Calculated properties

1. amorphous In-Ga oxide (In:Ga = 1:5), O atom (bonded to 3 Ga at 1.83 to 1.95 Å), defect-free, quenched sample 3: r2SCAN meta-GGA (remark: such values missed their lab check; a learned potential made the glass) quadrupole coupling C_Q of ¹⁷O 5.44 MHz, field-gradient asymmetry η 0.04
2. amorphous In-Ga-Zn oxide (In:Ga:Zn = 2:3:1), O atom (bonded to 1 In and 2 Ga; 2.88 Å from the defect) at an O vacancy (charge 0; the missing O was bonded to 2 Ga and 1 Zn; nearest metals Ga at 1.6 Å, Ga at 1.7 Å, Zn at 2.7 Å, Ga at 3.4 Å and Zn at 3.5 Å): HSE06 on r2SCAN geometries (remark: such values missed their lab check; a learned potential made the glass) quadrupole coupling C_Q of ¹⁷O 3.76 MHz
3. a-InGaO (In:Ga = 1:2), O atom (bonded to 1 In and 2 Ga; 2.44 Å from the defect) at an O vacancy (charge 0; the missing O was bonded to 3 Ga; nearest metals Ga at 1.5 Å, In at 2.2 Å, Ga at 2.8 Å, Ga at 2.9 Å and Ga at 3.4 Å): r2SCAN meta-GGA (remark: such values missed their lab check; a learned potential made the glass) quadrupole coupling C_Q of ¹⁷O -5.91 MHz, field-gradient asymmetry η 0.36
4. a-In–Ga–Zn–O with cation ratio In:Ga:Zn = 4:1:1, O atom (bonded to 2 In and 2 Ga; 2.70 Å from the defect) at an O vacancy (charge 0; the missing O was bonded to 2 In and 1 Ga; nearest metals Ga at 1.6 Å, In at 1.8 Å, In at 2.5 Å, In at 3.3 Å and In at 3.5 Å): LAK on r2SCAN geometries (remark: such values missed their lab check; a learned potential made the glass) quadrupole coupling C_Q of ¹⁷O -1.48 MHz
5. a-In–Ga–Zn–O with cation ratio In:Ga:Zn = 3:2:1, O atom (bonded to 2 In and 1 Ga; 3.34 Å from the defect) at an O vacancy holding one H (charge +1; as H on metal; the missing O was bonded to 2 In and 1 Ga; nearest metals Ga at 1.8 Å, In at 2.2 Å, In at 2.3 Å, In at 3.6 Å and Ga at 3.7 Å): LAK on r2SCAN geometries (remark: such values missed their lab check; a learned potential made the glass) quadrupole coupling C_Q of ¹⁷O -3.40 MHz
6. a-In–Ga–Zn–O with cation ratio In:Ga:Zn = 2:1:3, O atom (of a hydroxyl; neighbours Zn at 2.05 Å (which has 5 O), Zn at 2.06 Å (5 O), In at 2.21 Å (6 O); H at 0.985 Å; 0.98 Å from the defect) at interstitial H (charge -1; as a hydroxyl; nearest metals In at 2.3 Å, In at 2.5 Å, Zn at 2.5 Å, Zn at 2.6 Å and Zn at 2.7 Å): r2SCAN meta-GGA (remark: such values missed their lab check; a learned potential made the glass; metals trap two of the electrons, and in HSE06 such forms are almost never as stable as charge +1) quadrupole coupling C_Q of ¹⁷O -5.38 MHz, field-gradient asymmetry η 0.17
7. a-In–Ga–Zn–O with cation ratio In:Ga:Zn = 2:1:2, O atom (bonded to 1 Ga and 3 Zn at 1.89 to 2.22 Å), quenched sample no. 6, free of defects: r2SCAN meta-GGA (remark: such values missed their lab check; a learned potential made the glass) quadrupole coupling C_Q of ¹⁷O -2.02 MHz, field-gradient asymmetry η 0.74
8. a-In–Ga–Zn–O with cation ratio In:Ga:Zn = 1:2:1, O atom (bonded to 1 In, 1 Ga and 1 Zn at 1.86 to 2.14 Å), quenched sample no. 5, free of defects: r2SCAN meta-GGA (remark: such values missed their lab check; a learned potential made the glass) quadrupole coupling C_Q of ¹⁷O 2.70 MHz, field-gradient asymmetry η 0.89